Calculated properties

| crystal | space group | case | functional | remark | result |
|---|---|---|---|---|---|
| intergranular diffusion of Si along the Σ5 (310)[001] symmetrical tilt boundary in fcc Al | - | - | PBEsol | the same calculation in r2SCAN missed its lab check | segregation energy from the Al lattice interior, most stable bulk site as reference (negative = stable segregation) -0.20 eV |
| alpha-quartz SiO2 | P3221 | Ga on Si's site next to interstitial Na, charge +1, spin 1/2, about C1 symmetry, nucleus: O with 2 Si at 1.60 to 1.63 Å, 2.54 Å from the atom with the most spin | HSE06 | HSE06, which gave the structure, may spread the hole too far | ¹⁷O HFC principal value A_ii (lowest in magnitude) -0.25 MHz; ¹⁷O A-tensor eigenvalue of intermediate magnitude -0.42 MHz; ¹⁷O HFC principal value A_ii (greatest in magnitude) -37.3 MHz; core spin-polarisation contribution to A_iso(¹⁷O) 9.97 MHz |
| the reaction SiH3Cl* → SiH3* + Cl* on Si-terminated CoSi2(111) precovered with 1.8 PF3 per nm² | - | 1.12 nm² cell | harmonic transition-state theory on optB88-vdW//rev-vdW-DF2 | the same calculation in rev-vdW-DF2 missed its lab check on clean surfaces' barriers | base-10 logarithm of the forward reaction rate constant in s⁻¹ at 200 °C 3.5; base-10 logarithm of the forward reaction rate constant in s⁻¹ at 300 °C 4.9; base-10 logarithm of the forward reaction rate constant in s⁻¹ at 400 °C 5.9; log10 of the reverse rate constant in s⁻¹ at 300 °C, per site at unit coverages 1.5; log₁₀ of the reaction probability per gas-surface collision at 300 °C, without blocking by the layer -6.4 |
| β-Si3N4(0001) with 6.0 NH2 and 6.0 NH per nm² | - | etch step (*N)2SnF2 + HF(g) + H2O(g) → (*N)SnF3···*NH + H2O(g) (HF adding across the Sn-N back bond, with H2O as the proton's relay; once the site has reacted with 1 HF; Sn in place of the reacting Si atom; the site also has a dative bond to *NH2), 1.50 nm² cell | rev-vdW-DF2//r²SCAN+rVV10 | not checked against measurements; a proton is already shared or passed in the adsorbed state | coadsorption energy E_coads of both reactant molecules (negative = bound) -1.42 eV |
| reaction [Fe(H2O)6]³⁺ + C6H6NO6³⁻ = [Fe(C6H6NO6)(H2O)2] + 4 H2O in water | - | ligand, in any protonation state: nitrilotriacetate | LC-ωPBE-D3(BJ)/SMD//B3LYP-D4 with no outer waters | the same calculation in ωB97M-V/SMD missed its lab check; the method's mean absolute error on like measurements is 10.4 log units | log₁₀ K_bind (25 °C) 53.7 |
| bilayer of BiTeBr (Te-Bi-Br from the bottom) in AbC AcB stacking | - | sites lettered from the bottom, anions in capitals | r²SCAN+rVV10 | not checked against measurements | Δφ (electrostatic potential in vacuum, above minus below) -1583.3 mV; interlayer electron transfer (bottom to top) -0.71 ×10¹² cm⁻² |
| monoclinic HfO2 | - | O vacancy defect paired with a Sc substitutional on Hf (Vac_O–Sc_Hf), charge +2, spin 1/2, on the O site with 3 Hf at a mean 2.08 Å, about C1 symmetry, nucleus: Sc with 6 O at 2.04 to 2.17 Å, part of the defect, 2.17 Å from the atom with the most spin | PBEsol on HSE06 geometries | - | site spin magnetisation (Voronoi-cell integration) -0.008 electrons |
| wurtzite AlN | - | Fe substitutional on Al (Fe_Al), net spin 5 μB at charge 0 and 4 μB at charge -1 | HISS | such values missed their lab check | PL band width W(0 K) for electron capture by the 0 state 0.62 eV; emission linewidth at 0 K for hole capture by the -1 charge state 0.62 eV |
| substitutional O on the N site near the interface of Al0.25Ga0.75N grown pseudomorphically on GaN(0001) | - | 4.2 Å into the GaN from interface 1, the Ga face, (0001), of GaN against Al0.25Ga0.75N | r2SCAN | one site in one model; shallow levels aren't counted | stable charge state for E_F from E_V to E_C in GaN 1 e |
| α-Al2O3 | R-3c | N on O's site next to a vacancy of O, net spin 1 μB at charge 0 and 0 μB at charge -1 | DD-r²SCAN | - | trap level E_t − E_v (−/0) 5.90 eV; trap depth E_c − E_t (−/0) 4.25 eV |
| Al(C2H5)3 adsorbed on the Al-terminated (001) face of θ-CuAl2 after iodine preadsorption to 6.2 atoms per nm² | - | 1.46 nm² cell | RPBE//rev-vdW-DF2 | the same calculation in rev-vdW-DF2 missed its lab check on clean surfaces | ΔE_ads (negative for stable adsorption) 0.27 eV |
| diamond cubic Si | Fd-3m | substitutional Se impurity paired with a substitutional Bi impurity (Se_Si–Bi_Si), net spin 0 μB at charge +1 and 1 μB at charge 0 | r2SCAN | it has rearranged away from the named sites; such values missed their lab check | Franck–Condon relaxation energy in charge state +1 after a vertical transition from charge state 0 0.04 eV; Huang–Rhys factor on the q = +1 potential energy surface, starting from the q = 0 structure 1.9; effective harmonic phonon energy of the q = +1 potential energy curve in the +1/0 configuration coordinate diagram 22 meV; Franck–Condon relaxation energy in charge state 0 after a vertical transition from charge state +1 0.04 eV; Huang–Rhys factor on the q = 0 potential energy surface, starting from the q = +1 structure 1.8; effective harmonic phonon energy of the q = 0 potential energy curve in the +1/0 configuration coordinate diagram 21 meV |
| C vacancy near the interface of SiO2 on the polar faces of 4H-SiC (model 3) | - | 1.2 Å into the 4H-SiC from interface 1, the Si face, (0001), of 4H-SiC against SiO2, at a site bonded to 4 Si, Fermi level at the VBM of 4H-SiC, against graphite | HISS | one site in one model; not converged with the cell's size; not checked against measurements | E_f (q = -2) 11.21 eV |
| gaseous RhH(EtCp)I | - | - | ωB97X-D3(BJ) | - | net dipole moment 6.14 D |
| the aqueous cleavage of the Si-N bond of Si(NH2)F2-N(SiH3)2 (a cluster model of silicon nitride) by HF2⁻ with NH4⁺ | - | 3 further explicit waters, etchant at 1 mol/L, its parts already together, associative path | LC-ωPBE-D3(BJ)/SMD//B3LYP-D4 | this method missed its lab check | Gibbs free energy of the reactant complex relative to the separated reactants at 25 °C 31.7 kJ/mol; G_rel of the 1st intermediate (adduct, T = 25 °C, referenced to separated reactants) -1.4 kJ/mol; G(TS2) − G(separated reactants) for H transfer at 25 °C 0.2 kJ/mol; second-intermediate free energy referenced to the free reactants (adduct, 25 °C) -24.1 kJ/mol; G_rel of the 3rd TS (Si-F bond-forming step, T = 25 °C, zero at separated reactants) -11.7 kJ/mol; G(INT3, adduct) − G(separated reactants) at 25 °C -68.4 kJ/mol |
| amorphous In-Zn-O with In:Zn = 1:5 | - | Zn atom (bonded to 4 O at 1.91 to 2.04 Å) (the higher in coupling of 2 such), defect-free, quenched sample 3 | HSE06 on r²SCAN geometries | such values missed their lab check; a learned potential made the glass | C_Q (e²qQ/h) of ⁶⁷Zn 23.9 MHz |
| interstitial Ge in amorphous SiBCN containing 8% H | - | charge 0, mean over cells | r2SCAN | the glass is a bond-switching model; the guest binds to a flaw of the glass in some cells | Bader charge of Ge at the start of migration 0.87 e; total spin moment at the initial state (IS) of the hop 0.0 μB; minimum Ge–neighbour separation at the beginning of the migration path 1.99 Å; host strain energy at the start of the migration path -0.01 eV |
| solid SnF4 | I4/mmm | etch reaction SnF4(s) + 4 CH3COOH(g) → Sn(CH3COO)4(g) + 4 HF(g) | ωB97M-V//r²SCAN+rVV10 | only r2SCAN+rVV10 has a lab check's verdict | overall ΔE per removed atom 1.37 eV |
| fourth transition state in the aqueous cleavage of the Si-O bond of SiF3-OSi(NH2)3 (a cluster model of silicon oxynitride) by H3PO4 | - | 3 further explicit waters, etchant at 1 mol/L, associative path; at this point: H transfer | ωB97M-V/SMD//B3LYP-D4 | - | Wiberg bond order between the central Si and the leaving O 0.41; net atomic charge of the silicon centre from intrinsic atomic orbitals 1.94 e; IAO charge q(O) of the leaving atom -0.91 e |
| tetragonal (P42/nmc) ZrO2 with Pr on 12.5% of the cation sites and compensating vacancies on 3.12% of the O sites | - | stress-free, one quasi-random Zr28Pr4O62 cell | HSE06 on r²SCAN+rVV10 geometries | not checked against measurements; 4f levels left out | calculated band gap E_g (counting any defect levels) 5.47 eV |
| GaSb-I | - | interstitial H paired with a Ga-on-Sb antisite (H_i–Ga_Sb), charge -1, Cs but nearly C3v symmetry, local vibrational mode: the highest of 5, an asymmetric Ga-H-Ga stretch | PBEsol at r²SCAN's lattice | rough, as the stretch pulls hard on its neighbours | harmonic mode frequency ω (64-site supercell, Brillouin zone sampled at one point) 1818 cm^-1 |
| gaseous Nb(iPr)F4⁻ | - | doublet, anion of: tetrafluoro(isopropyl)niobium | ωB97X-D3(BJ) | - | Hirshfeld partial charge on niobium 0.74 e; Hirshfeld partial charge of the i-Pr group -0.32 e; minimum Hirshfeld charge on a single F atom -0.39 e; highest q_Hirshfeld among the F atoms -0.33 e; spin population (Hirshfeld) of the niobium atom 0.83; Hirshfeld spin population on the isopropyl ligand 0.04 |
| the reaction Ir(MeCp)(chd)* + O* → Ir(chd)* + cyclo[C(CH3)(O)CHCHCHCH]* on Ir(111) precovered with 5.0 O per nm² | - | 1.61 nm² cell, chd: 1,3-cyclohexadiene | optB88-vdW//rev-vdW-DF2 | the same calculation in rev-vdW-DF2 missed its lab check on clean surfaces' barriers; the path may rise further; only an estimate, as no saddle converged | transition-state energy relative to the separately adsorbed reactants 1.82 eV |
| cubic ZnTe | - | interstitial Pt (Pt_i) | G0W0 from r²SCAN + r²SCAN+rVV10 relaxation energies | a lower state may be missing; spin-orbit coupling matters here, and is left out; less sure for a partly filled d or f shell; not converged with the cell's size; not checked against measurements | trap level E_t − E_v (0/+) 0.30 eV |